Relaxed structures from a DFT study of interstitial Mg at the threading mixed (a+c) dislocation in AlN (P63mc)

They can include metastable forms and reference structures, such as a clean host or a free molecule. Learned potentials proposed many of the starting structures, and made any amorphous part.

The defect in the dipole's cell (Al336MgN336, charge +2), relaxed in r2SCAN:
673
Lattice="18.421 -18.8895 1.8583 18.7425 18.8895 -2.6399 0 0 9.9566" pbc="T T T"
N 13.536 11.829 -1.669
N 22.905 11.658 -1.543
Al 27.475 7.258 -1.416
N 19.849 11.693 -1.411
N 16.717 11.751 -1.432
Al 25.935 9.869 -1.275
N 21.6 14.376 -1.269
N 15.437 14.516 -1.292
N 18.561 14.404 -1.223
Al 26.062 4.585 -1.051
Al 24.431 7.216 -1.084
Al 13.492 9.945 -1.14
Al 15.11 7.206 -0.995
Al 22.879 9.876 -0.999
Al 24.47 12.53 -1.019
N 20.427 17.103 -0.952
Al 18.26 7.215 -0.881
Al 21.367 7.205 -0.911
Al 16.66 9.917 -0.925
Al 19.796 9.891 -0.882
Al 15.157 12.661 -0.882
N 17.363 17.164 -0.914
Al 16.831 4.519 -0.8
Al 19.953 4.523 -0.774
Al 23.028 4.529 -0.848
Al 18.331 12.589 -0.767
Al 21.426 12.571 -0.812
Al 24.829 1.874 -0.68
Al 27.919 2.015 -0.75
Al 34.501 0.984 -0.615
Al 31.384 1.208 -0.627
Al 18.671 1.826 -0.587
Al 21.754 1.829 -0.613
Al 17.141 15.338 -0.544
Al 20.144 15.289 -0.549
Al 26.573 -0.748 -0.429
N 31.928 4.741 -0.317
Al 18.967 18.024 -0.236
Al 9.447 0.46 -0.07
Al 33.423 3.705 -0.08
N 7.098 4.418 -0.011
Al 6.563 0.786 0.06
Al 3.51 0.875 0.076
Al 13.174 -3.675 0.224
N 28.947 4.717 0.307
N 8.833 7.101 0.304
Al 5.435 3.542 0.394
Al 30.28 -6.153 0.52
N 10.378 4.274 0.48
N 27.42 7.282 0.465
N 10.396 9.915 0.468
N 8.726 -4.659 0.627
Al 8.625 3.436 0.604
N 25.89 9.897 0.61
Al 11.764 -6.362 0.699
Al 30.559 4.106 0.657
Al 7.192 6.207 0.702
N 11.964 7.119 0.658
N 7.176 -7.268 0.787
N 26.049 4.571 0.83
N 24.41 7.219 0.803
N 13.533 9.922 0.776
Al 28.997 6.471 0.881
N 15.131 7.191 0.918
N 22.851 9.894 0.893
N 24.414 12.572 0.868
Al 10.252 -9.007 0.968
Al 10.277 -3.857 0.989
N 32.752 -1.499 0.976
N 13.679 4.417 0.963
N 23.043 4.515 1.045
Al 10.361 6.123 1.045
N 18.271 7.211 1.022
N 21.365 7.205 0.984
Al 27.463 9.038 1.036
N 16.668 9.926 0.983
N 19.783 9.907 1.017
N 15.164 12.698 1.037
Al 29.989 -3.087 1.148
N 28.045 1.974 1.149
N 16.856 4.498 1.107
N 19.974 4.51 1.126
N 18.302 12.627 1.138
N 21.382 12.603 1.085
Al 8.747 -6.403 1.196
N 5.84 -4.571 1.168
N 29.804 -1.244 1.219
N 24.89 1.844 1.22
Al 11.932 8.963 1.203
N 34.525 1.066 1.291
N 31.382 1.301 1.289
N 12.503 1.618 1.324
N 15.605 1.769 1.307
N 18.701 1.807 1.315
N 21.793 1.809 1.287
Al 25.973 6.364 1.304
N 20.069 15.331 1.348
Al 27.611 3.777 1.373
Al 13.557 6.257 1.422
Al 24.408 8.995 1.37
Al 13.532 11.72 1.369
N 17.025 15.374 1.354
Al 32.856 -3.206 1.487
N 7.806 -1.961 1.498
N 20.508 -0.899 1.515
N 23.583 -0.884 1.49
N 26.642 -0.765 1.466
Al 12.16 3.444 1.538
Al 22.924 6.313 1.542
Al 15.089 9.006 1.476
Al 22.921 11.656 1.547
N 28.282 -3.394 1.648
N 4.748 -1.829 1.613
N 11.321 -1.326 1.626
N 14.348 -0.988 1.625
N 17.429 -0.911 1.556
Al 24.606 3.65 1.638
Al 16.718 6.312 1.601
Al 19.839 6.313 1.635
Al 18.231 9.009 1.595
Al 21.337 8.991 1.559
Al 16.717 11.711 1.628
N 22.323 -14.387 1.716
N 19.206 -14.339 1.735
Al 7.4 -3.742 1.728
N 19.22 -3.607 1.736
N 22.299 -3.608 1.709
Al 34.377 -0.733 1.679
Al 15.32 3.586 1.714
Al 21.544 3.618 1.746
Al 19.849 11.682 1.669
N 18.901 18.064 1.659
N 16.162 -3.628 1.85
N 25.388 -3.576 1.758
Al 31.345 -0.504 1.82
N 9.418 0.492 1.791
Al 18.448 3.617 1.771
N 33.367 3.76 1.791
Al 21.586 14.357 1.822
N 16.152 -14.274 1.895
N 20.926 -11.688 1.87
N 24.073 -11.739 1.929
N 19.421 -8.992 1.948
N 22.537 -9.023 1.923
N 17.833 -6.303 1.946
N 20.921 -6.315 1.857
N 24.039 -6.32 1.888
N 6.571 0.827 1.949
Al 23.373 0.934 1.922
Al 26.506 1.057 1.876
Al 15.481 14.428 1.863
Al 18.536 14.385 1.877
Al 18.855 -17.972 1.969
N 17.831 -11.645 1.969
N 25.68 -9.036 2.047
Al 4.428 -3.637 1.991
Al 14.127 0.84 2.003
N 3.526 0.905 1.973
Al 17.192 0.904 1.982
Al 20.276 0.914 1.962
N 16.341 -8.971 2.118
N 27.18 -6.266 2.069
N 13.148 -3.752 2.09
Al 29.758 1.942 2.1
Al 33.047 1.978 2.058
Al 20.41 17.081 2.13
Al 20.736 -15.292 2.224
N 14.782 -11.585 2.233
N 14.773 -6.335 2.172
Al 19 -1.796 2.193
Al 22.074 -1.791 2.161
Al 25.152 -1.74 2.155
Al 28.149 -1.621 2.151
Al 11.178 0.529 2.174
Al 17.354 17.14 2.172
Al 17.67 -15.253 2.308
Al 15.938 -1.818 2.271
Al 9.495 -1.481 2.333
Al 6.364 -1.008 2.284
N 5.456 3.58 2.301
Al 22.469 -12.617 2.425
N 13.267 -8.963 2.438
N 30.419 -6.198 2.438
Al 17.722 -4.501 2.438
Al 20.778 -4.505 2.357
Al 23.867 -4.5 2.37
Al 12.899 -1.962 2.387
Al 3.279 -0.915 2.352
N 30.396 3.71 2.416
Al 19.371 -12.578 2.452
Al 20.971 -9.904 2.504
Al 24.089 -9.937 2.549
Al 19.389 -7.199 2.51
Al 22.482 -7.216 2.475
Al 27.005 -4.437 2.48
N 8.643 3.448 2.497
Al 16.32 -12.53 2.638
Al 17.894 -9.876 2.61
Al 25.613 -7.212 2.578
N 11.713 -6.335 2.577
Al 14.711 -4.545 2.641
N 7.22 6.23 2.611
N 11.73 -11.58 2.661
Al 16.338 -7.194 2.68
Al 8.203 1.602 2.654
Al 2.051 1.811 2.677
Al 5.126 1.751 2.665
Al 27.233 -9.953 2.75
N 10.202 -8.985 2.849
N 10.146 -3.65 2.761
Al 31.978 4.595 2.811
N 28.959 6.37 2.761
Al 14.844 -9.833 2.869
Al 28.801 -7.12 2.853
N 27.424 8.99 2.918
Al 13.323 -12.421 3.029
Al 13.294 -7.195 2.999
N 10.418 6.13 2.967
N 8.689 -6.352 3.076
Al 11.703 -4.544 3.093
Al 7.103 4.379 3.052
N 11.977 8.964 3.121
N 32.478 -3.308 3.229
N 25.934 6.312 3.19
Al 11.789 -9.828 3.256
N 27.541 3.667 3.251
N 13.586 6.249 3.332
N 24.376 8.971 3.258
N 13.566 11.784 3.303
Al 10.263 -7.234 3.442
N 12.142 3.456 3.43
N 22.892 6.285 3.436
Al 8.803 7.085 3.364
N 15.105 9.019 3.386
N 22.903 11.66 3.435
Mg 30.929 -4.547 3.489
N 24.559 3.597 3.529
Al 29.07 4.657 3.462
N 16.715 6.304 3.506
N 19.819 6.298 3.535
N 18.229 9.013 3.497
N 21.32 8.985 3.454
Al 10.375 9.898 3.522
N 16.727 11.741 3.536
N 7.292 -3.654 3.593
N 34.298 -0.724 3.564
N 15.3 3.567 3.621
N 21.505 3.584 3.644
Al 10.417 4.297 3.563
Al 27.478 7.255 3.566
N 19.845 11.7 3.567
Al 8.845 -4.615 3.747
N 31.322 -0.548 3.679
N 18.419 3.593 3.674
Al 11.947 7.121 3.72
Al 25.936 9.868 3.705
N 21.583 14.38 3.714
N 15.392 14.491 3.734
N 23.33 0.887 3.823
N 26.445 0.961 3.775
N 29.578 1.341 3.842
N 18.512 14.421 3.775
N 18.87 -17.938 3.871
Al 7.222 -7.243 3.886
N 4.348 -3.588 3.881
N 14.101 0.805 3.898
N 17.16 0.87 3.88
N 20.238 0.879 3.862
N 33.029 2.037 3.944
Al 26.067 4.585 3.933
Al 24.433 7.215 3.895
Al 13.508 9.92 3.85
N 28.266 -1.703 4.036
N 11.158 0.559 4.048
Al 13.654 4.455 4.025
Al 15.115 7.198 3.987
Al 22.879 9.877 3.98
Al 24.469 12.53 3.96
N 20.414 17.105 4.029
N 20.747 -15.263 4.125
N 18.966 -1.831 4.091
N 22.052 -1.826 4.061
N 25.155 -1.788 4.054
Al 32.729 -1.583 4.105
Al 23.033 4.526 4.131
Al 18.263 7.213 4.098
Al 21.368 7.205 4.068
Al 16.668 9.911 4.057
Al 19.796 9.894 4.097
Al 15.174 12.634 4.11
N 17.336 17.16 4.068
N 17.664 -15.217 4.203
N 15.9 -1.859 4.167
N 9.437 -1.376 4.235
N 6.301 -0.953 4.186
Al 27.893 2.023 4.234
Al 16.834 4.516 4.179
Al 19.956 4.522 4.205
Al 18.325 12.596 4.216
Al 21.422 12.573 4.169
N 19.362 -12.559 4.348
N 22.478 -12.592 4.327
Al 5.853 -4.59 4.269
N 17.683 -4.534 4.331
N 20.764 -4.529 4.255
N 23.896 -4.521 4.272
N 12.88 -2.02 4.265
N 3.214 -0.868 4.25
Al 24.84 1.858 4.296
N 20.965 -9.895 4.403
N 19.365 -7.21 4.405
N 22.482 -7.22 4.379
N 27.144 -4.438 4.42
Al 29.589 -0.512 4.448
Al 34.53 1.01 4.386
Al 31.45 1.205 4.401
Al 12.504 1.683 4.395
Al 15.588 1.798 4.382
Al 18.675 1.824 4.391
Al 21.761 1.825 4.364
Al 20.112 15.292 4.432
N 16.285 -12.52 4.525
N 17.865 -9.875 4.502
N 24.103 -9.926 4.455
N 25.643 -7.21 4.488
N 14.65 -4.585 4.524
N 8.151 1.668 4.544
Al 17.021 15.339 4.453
Al 17.402 -17.018 4.602
N 16.29 -7.218 4.568
Al 7.753 -2.036 4.599
Al 17.412 -0.889 4.634
Al 20.486 -0.884 4.592
Al 23.565 -0.87 4.572
Al 26.638 -0.797 4.559
N 5.081 1.797 4.563
N 1.999 1.851 4.574
N 27.268 -9.952 4.666
Al 4.722 -1.859 4.694
Al 11.295 -1.204 4.723
Al 14.335 -0.946 4.702
N 31.84 4.649 4.667
Al 18.94 18.019 4.742
Al 19.248 -14.364 4.818
Al 22.348 -14.413 4.791
N 14.79 -9.868 4.756
N 28.856 -7.126 4.784
Al 19.21 -3.592 4.815
Al 22.294 -3.596 4.78
Al 25.421 -3.557 4.81
N 13.235 -12.522 4.909
Al 20.94 -11.697 4.949
N 13.233 -7.233 4.883
Al 20.914 -6.305 4.935
Al 16.162 -3.603 4.936
Al 9.448 0.459 4.907
Al 33.406 3.702 4.908
Al 16.206 -14.313 4.985
Al 24.068 -11.75 4.998
Al 19.429 -8.99 5.029
Al 22.53 -9.02 4.997
Al 17.836 -6.293 5.031
Al 24.027 -6.311 4.963
N 11.617 -4.628 4.96
Al 6.566 0.787 5.039
N 7.097 4.416 4.966
Al 17.862 -11.659 5.055
N 11.738 -9.874 5.137
Al 25.66 -9.037 5.114
Al 27.184 -6.278 5.121
Al 28.666 -3.496 5.142
Al 3.515 0.877 5.055
Al 16.362 -8.976 5.21
Al 13.176 -3.676 5.202
Al 14.818 -11.63 5.337
N 10.204 -7.274 5.321
Al 14.793 -6.315 5.267
N 28.974 4.646 5.318
N 8.831 7.095 5.28
N 30.539 -4.262 5.415
Al 5.435 3.542 5.372
N 27.432 7.258 5.442
N 10.393 9.899 5.437
Al 13.308 -8.975 5.534
N 10.379 4.274 5.458
N 8.724 -4.659 5.606
Al 8.625 3.436 5.582
N 11.965 7.12 5.638
N 25.895 9.889 5.588
Al 11.765 -6.362 5.678
Al 30.384 -6.221 5.653
Al 30.535 3.891 5.75
Al 7.19 6.204 5.679
Al 11.785 -11.609 5.762
N 7.176 -7.268 5.766
N 26.057 4.557 5.813
N 24.415 7.213 5.781
N 13.526 9.941 5.766
N 24.415 12.568 5.847
Al 10.254 -9.008 5.949
N 13.679 4.417 5.941
Al 29.007 6.423 5.862
N 15.13 7.195 5.899
N 22.853 9.892 5.871
Al 10.276 -3.858 5.968
N 32.681 -1.586 5.976
N 23.043 4.513 6.022
Al 10.361 6.122 6.023
N 18.271 7.212 6.001
N 21.366 7.204 5.962
Al 27.468 9.021 6.013
N 16.671 9.927 5.964
N 19.784 9.907 5.995
N 15.165 12.664 6.012
N 5.834 -4.57 6.148
N 27.95 1.942 6.108
N 16.855 4.5 6.086
N 19.974 4.51 6.105
N 18.298 12.62 6.117
N 21.381 12.602 6.065
Al 8.747 -6.404 6.176
Al 32.291 -3.426 6.172
N 24.867 1.832 6.195
Al 11.932 8.966 6.184
N 29.56 -0.579 6.322
N 34.506 1.044 6.288
N 31.434 1.342 6.273
N 12.502 1.618 6.303
N 15.605 1.769 6.285
N 18.698 1.807 6.292
N 21.786 1.808 6.265
Al 25.978 6.352 6.283
Al 24.41 8.991 6.348
N 20.046 15.328 6.327
N 16.948 15.36 6.347
N 26.621 -0.817 6.441
Al 27.61 3.737 6.379
Al 13.557 6.259 6.4
Al 13.527 11.763 6.385
N 17.348 -16.983 6.498
N 7.803 -1.962 6.477
N 17.428 -0.912 6.534
N 20.505 -0.9 6.492
N 23.578 -0.891 6.47
Al 12.159 3.444 6.516
Al 22.926 6.311 6.52
Al 15.084 9.017 6.453
Al 21.338 8.991 6.537
Al 22.921 11.655 6.525
N 4.743 -1.829 6.593
N 11.32 -1.327 6.604
N 14.348 -0.989 6.604
Al 24.603 3.642 6.614
Al 16.717 6.315 6.579
Al 19.84 6.314 6.613
Al 18.23 9.011 6.573
Al 16.711 11.719 6.613
Al 19.846 11.683 6.647
N 18.881 18.057 6.637
N 22.322 -14.387 6.694
N 19.203 -14.336 6.714
Al 7.396 -3.742 6.707
N 19.22 -3.608 6.713
N 22.3 -3.611 6.68
N 25.391 -3.586 6.703
Al 34.303 -0.79 6.65
Al 15.319 3.587 6.692
Al 18.447 3.618 6.749
Al 21.542 3.617 6.724
Al 15.294 14.453 6.724
N 20.923 -11.688 6.848
N 20.921 -6.317 6.835
N 16.162 -3.629 6.828
Al 31.328 -0.548 6.774
N 9.418 0.491 6.769
N 33.375 3.779 6.775
Al 18.491 14.387 6.832
Al 21.572 14.358 6.795
N 16.135 -14.277 6.872
N 24.071 -11.742 6.906
N 17.823 -11.648 6.946
N 19.417 -8.994 6.926
N 22.535 -9.025 6.9
N 17.83 -6.307 6.924
N 24.04 -6.325 6.869
N 6.57 0.827 6.928
Al 20.27 0.913 6.939
Al 23.357 0.927 6.901
Al 26.454 1.014 6.852
Al 29.576 1.34 6.908
Al 18.867 -17.966 6.953
N 25.676 -9.046 7.022
N 27.182 -6.309 7.022
Al 4.418 -3.637 6.97
N 28.51 -3.482 7.035
Al 14.126 0.84 6.981
N 3.523 0.904 6.952
Al 17.19 0.903 6.959
N 16.332 -8.982 7.098
N 13.147 -3.754 7.068
Al 22.067 -1.795 7.136
Al 25.142 -1.76 7.132
Al 28.204 -1.599 7.111
Al 33.04 1.998 7.061
Al 17.323 17.125 7.129
Al 20.396 17.078 7.103
Al 20.736 -15.29 7.202
N 14.754 -11.616 7.218
N 14.771 -6.339 7.15
Al 15.937 -1.819 7.249
Al 18.997 -1.797 7.17
Al 11.177 0.529 7.152
Al 17.666 -15.246 7.289
Al 20.776 -4.507 7.333
Al 23.857 -4.504 7.337
Al 9.493 -1.48 7.311
Al 6.36 -1.009 7.263
Al 3.269 -0.916 7.331
N 5.455 3.578 7.279
Al 19.368 -12.577 7.43
Al 22.466 -12.618 7.403
N 13.261 -8.972 7.416
Al 17.721 -4.504 7.416
Al 26.931 -4.485 7.399
Al 12.898 -1.964 7.365
Al 20.969 -9.905 7.482
Al 24.085 -9.943 7.526
Al 19.387 -7.201 7.488
Al 22.478 -7.22 7.454
N 30.381 -6.221 7.527
N 8.642 3.446 7.474
N 30.418 3.719 7.52
Al 16.312 -12.534 7.619
N 11.719 -11.597 7.637
Al 17.89 -9.878 7.589
Al 25.605 -7.227 7.554
N 11.713 -6.338 7.556
Al 14.71 -4.547 7.619
Al 8.202 1.601 7.632
Al 5.124 1.749 7.643
N 7.217 6.225 7.589
Al 27.229 -9.964 7.725
Al 16.334 -7.2 7.658
N 10.146 -3.652 7.74
Al 2.045 1.808 7.655
N 28.952 6.383 7.737
Al 14.832 -9.851 7.847
N 10.203 -8.992 7.828
Al 30.346 -4.322 7.85
Al 31.972 4.633 7.787
Al 28.752 -7.166 7.856
N 10.416 6.13 7.946
N 27.422 8.993 7.895
Al 13.285 -12.481 8.006
Al 13.292 -7.202 7.978
Al 7.102 4.376 8.03
N 8.69 -6.355 8.054
Al 11.703 -4.547 8.071
N 32.179 -3.462 8.054
N 11.964 8.973 8.102
Al 11.786 -9.844 8.236
N 27.529 3.658 8.246
N 25.932 6.313 8.169
N 24.375 8.97 8.236
N 13.583 6.252 8.31
Al 8.799 7.08 8.343
Al 10.263 -7.239 8.421
N 12.142 3.457 8.408
Al 29.062 4.652 8.402
N 22.89 6.286 8.414
N 15.094 9.032 8.362
N 21.319 8.984 8.432
N 34.251 -0.772 8.534
N 24.549 3.603 8.504
Al 10.417 4.297 8.542
N 16.711 6.308 8.484
N 19.817 6.299 8.513
N 18.224 9.017 8.476
Al 10.351 9.893 8.509
N 7.29 -3.656 8.571
N 31.325 -0.581 8.637
N 15.299 3.569 8.599
N 21.501 3.586 8.622
Al 8.844 -4.617 8.724
N 18.416 3.595 8.652
Al 11.944 7.125 8.696
N 20.232 0.881 8.841
N 23.321 0.893 8.804
N 26.422 0.986 8.758
N 29.532 1.237 8.798
N 18.865 -17.942 8.852
Al 7.224 -7.249 8.864
N 4.341 -3.59 8.86
N 14.099 0.806 8.876
N 17.157 0.871 8.858
N 33.004 2.036 8.947
N 22.03 -1.826 9.038
N 25.112 -1.791 9.041
Al 32.669 -1.703 8.998
N 28.137 -1.618 8.979
N 11.156 0.56 9.027
Al 13.653 4.457 9.002
N 20.746 -15.266 9.104
N 15.896 -1.859 9.145
N 18.957 -1.831 9.069
N 17.662 -15.222 9.182
Al 5.85 -4.591 9.246
N 20.734 -4.532 9.231
N 23.807 -4.53 9.242
N 12.878 -2.019 9.243
N 9.435 -1.376 9.212
N 6.298 -0.954 9.164
N 3.206 -0.87 9.229
N 19.362 -12.561 9.326
N 22.476 -12.597 9.305
N 17.674 -4.534 9.308
N 26.812 -4.543 9.286
N 20.96 -9.9 9.381
N 24.093 -9.938 9.432
N 19.359 -7.213 9.383
N 22.462 -7.231 9.356
Al 29.601 -0.602 9.383
Al 12.503 1.684 9.373
Al 15.586 1.799 9.36
N 16.292 -12.514 9.504
N 17.866 -9.874 9.48
N 16.29 -7.215 9.545
N 25.601 -7.243 9.466
N 14.647 -4.584 9.502
Al 23.536 -0.865 9.549
N 8.149 1.667 9.522
N 5.078 1.797 9.541
Al 17.388 -17.029 9.58
N 27.256 -9.965 9.642
Al 28.189 -3.436 9.596
Al 7.752 -2.036 9.577
Al 17.407 -0.887 9.612
Al 20.474 -0.881 9.571
N 1.992 1.848 9.553
N 14.794 -9.856 9.731
N 29.986 -4.293 9.73
Al 4.717 -1.86 9.67
Al 11.294 -1.204 9.7
Al 14.333 -0.945 9.68
Al 19.247 -14.367 9.796
Al 22.346 -14.416 9.769
N 28.761 -7.157 9.764
Al 19.195 -3.591 9.795
Al 22.249 -3.595 9.763
Al 25.286 -3.568 9.809
N 13.246 -12.491 9.88
Al 20.939 -11.701 9.927
N 13.233 -7.231 9.861
Al 20.903 -6.306 9.913
Al 23.999 -6.318 9.937
N 11.617 -4.627 9.939
Al 16.157 -3.601 9.914
Al 16.213 -14.305 9.966
Al 24.065 -11.757 9.976
Al 17.866 -11.656 10.034
Al 19.428 -8.99 10.008
Al 22.524 -9.026 9.976
Al 17.833 -6.291 10.008
N 11.738 -9.869 10.116
Al 25.647 -9.052 10.093
Al 27.104 -6.285 10.114
Al 16.364 -8.971 10.186
Al 14.793 -6.314 10.245
Al 14.824 -11.616 10.306
N 10.204 -7.272 10.299
Al 13.309 -8.973 10.51
Al 11.784 -11.607 10.734
N 17.331 -16.995 11.475
